Computed values

According to hybrid DFT (HSE06), the Ti$_\text{Si}$–As$_\text{Si}$ pair in 4H-SiC (space group P6$_{3}$mc, No. 186) (4H polytype, charge 0, spin 1/2, on the hexagonal site of Si and the quasi-cubic site of Si, about Cs symmetry, nucleus: As with 4 C at 1.89 to 1.94 Å, part of the defect, 3.2 Å from the atom with the most spin) (remark: the isotropic part lacks core polarization; in a test radical the isotropic part was over 25% off the all-electron value) has a ⁷⁵As principal hyperfine coupling constant of smallest magnitude of 264 MHz, a ⁷⁵As A-tensor principal value (second largest in magnitude) of 269 MHz and a ⁷⁵As hyperfine principal component A$_{zz}$ (largest in magnitude) of 285 MHz. According to hybrid DFT (HSE06), the Ga$_\text{As}$–Ga$_\text{As}$ pair in GaAs (charge -1, spin 1/2, about C1 symmetry, nucleus: As with 4 Ga at 2.45 to 2.47 Å, 3.99 Å from the atom with the most spin) (remark: sensitive to the k-mesh; rough, as it's sensitive to the k-mesh; the isotropic part lacks core polarization; in a test radical the isotropic part was over 25% off the all-electron value) has a ⁷⁵As principal hyperfine coupling constant of smallest magnitude of 7.21 MHz, a ⁷⁵As A-tensor principal value (second largest in magnitude) of 8.25 MHz and a ⁷⁵As hyperfine principal component A$_{zz}$ (largest in magnitude) of 51.9 MHz.